Calculated properties

Fe5ZnO8 (F-43m, #216)
functional: DFT-PBEsol
heat of formation: -1.3 eV per atom

Na2Ga2SSe3 (P3m1, #156)
functional: DFT (LDA)
remark: doubtful: it includes the strain energy of another functional's geometry
heat of formation: -0.1 eV per atom